DFT results

compound; system; functional; remark; highest filled level relative to the polar Pca21 phase's (aligned at the anions) [eV]; lowest empty level relative to the polar Pca21 phase's (aligned at the anions) [eV]
tetragonal Hf0.5Zr0.5O2 (P42/nmc) whose cation sites are 6.25% La and 3.12% Ce and whose O sites are 1.56% vacant for charge compensation; stress-free, one quasi-random Zr15Hf14La2CeO63 cell; HSE06 on r2SCAN+rVV10 geometries; not checked against measurements; -0.12; -0.28
non-polar orthorhombic (Pbcn) HfO2 with Sc on 12.5% of the cation sites and Mo on 6.25% of the cation sites; stress-free, one quasi-random Hf26Sc4Mo2O64 cell; HSE06 on r2SCAN+rVV10 geometries; not checked against measurements; -0.31; 0.22
charge-compensated Cr-doped HfO2, space group Pbcn (No. 60), 12.5% cation-site doping, 3.12% of O sites vacant; stress-free, one quasi-random Hf28Cr4O62 cell; HSE06 on r2SCAN+rVV10 geometries; not checked against measurements; -0.22; -0.55
Eu-doped monoclinic HfO2 (P21/c) with Eu on 12.5% of cation sites and charge-compensating vacancies on 3.12% of O sites; stress-free, one quasi-random Hf28Eu4O62 cell; HSE06 on r2SCAN+rVV10 geometries; "not checked against measurements; 4f levels left out"; -0.01; -0.05
La-doped monoclinic Hf0.75Zr0.25O2 (P21/c) with La on 12.5% of cation sites and charge-compensating vacancies on 3.12% of O sites; stress-free, one quasi-random Hf21Zr7La4O62 cell; HSE06 on r2SCAN+rVV10 geometries; not checked against measurements; -0.02; -0.39
(La, H)-codoped Pbcn Hf0.5Zr0.5O2 with 3.12% of the cations replaced by La and 1.56% of the anions by H; stress-free, one quasi-random Zr16Hf15LaO63H cell; HSE06 on r2SCAN+rVV10 geometries; not checked against measurements; -0.26; 0.15
Ga/V-codoped HfO2 in the antipolar Pbca phase, 9.38 cation% Ga and 9.38 cation% V; stress-free, one quasi-random Hf26Ga3V3O64 cell; HSE06 on r2SCAN+rVV10 geometries; not checked against measurements; 0.02; 0.00